According to DFT (PBEsol), the ordered NiGe0.5Si0.5 (100) surface (P21) (slab thickness = 9.2 Å) has an average nearest-neighbor distance of 2.332 Å, a film thickness (nucleus to nucleus) of 8.054 Å and a shortest interatomic distance of 2.246 Å.

At the DFT-LDA level, the ordered Ge0.5Si0.5O2 (100) surface (P-421m) (slab thickness = 8.5 Å) shows an average nearest-neighbor distance of 1.760 Å, a film thickness (nucleus to nucleus) of 8.310 Å and a shortest interatomic distance of 1.696 Å.

At the DFT (r2SCAN) level, the CuPt-ordered InP0.5As0.5 (11-20) surface (slab thickness = 6.3 Å) shows an average nearest-neighbor distance of 2.561 Å, a film thickness (nucleus to nucleus) of 4.832 Å and a shortest interatomic distance of 2.516 Å.

At the DFT (PBEsol) level, the (010) surface of TiGeO4 (Cmmm) (6.4 Å film) shows an average nearest-neighbor distance of 1.842 Å, a film thickness (nucleus to nucleus) of 5.971 Å and a shortest interatomic distance of 1.791 Å.